Simulation summary

- Sn2Hf (space group Cmcm, #63), -0.75% (001) biaxial strain: DFT-HSE06 (remark: without LO-TO splitting) highest zone-center phonon 183 cm⁻¹
- Ag4AuZr (space group P6/mmm, #191): SevenNet-l3i5 (machine-learned potential) volume 19 Å³ per atom
- ZnAgAu2 (space group P4/mmm, #123): WC density of states within about 0.4 eV of the Fermi level 0.282 states/eV per atom
- NbSc2LiO6 (space group R3, #146), +4.5% (0001) biaxial strain: MACE-MPA-0 (machine-learned potential) volume 13 Å³ per atom